DFT results

## EuPd3B in Pm-3m
r2SCAN+rVV10 results
formation enthalpy: -0.52 eV atom⁻¹